First-principles data

Within r2SCAN, Cu3Zr8N12 (space group R-3m, #166) is found to have a bulk modulus K of 175 GPa.
Within r²SCAN+rVV10, K2SrNi4Ge4 (space group I4/mmm, #139) is found to have a bulk modulus K of 19 GPa.
Ge7Se12Cl4 (space group P-4, #81) was studied in r²SCAN+rVV10, where its bulk modulus K equals 15 GPa.
Within r²SCAN+rVV10, Sn3Sb4 (space group R-3m, #166) is found to have a bulk modulus K of 45 GPa.